the clean C(100)-(2×1) surface of diamond, with symmetric dimers, after uptake of 15.8 Cl atoms/nm² (surface area of 1.01 nm² per cell) was studied in r2SCAN+rVV10 (remark: a rebuilt layer, which a real surface needn't reach; from a provisional projection; r2SCAN+rVV10's magnetism here may be an artefact), where its average Cl–C ICOHP of added Cl bonded to 1 C equals -8.53 eV and its mean ICOBI per Cl–C bond, added Cl with 1 C neighbours equals 0.98.